2H-molybdenum diselenide, In replacing Mo by DD-RSH-CAM -> distance from the In atom to its nearest neighbour, Se (charge 0) 2.67 Å, displacement of the In atom from the lattice site (charge 0) 0.08 Å, distance from the In atom to its nearest neighbour, Se (charge -1) 2.66 Å, displacement of the In atom from the lattice site (charge -1) 0.07 Å, distance from the In atom to its nearest neighbour, Se (charge -2) 2.64 Å, displacement of the In atom from the lattice site (charge -2) 0.09 Å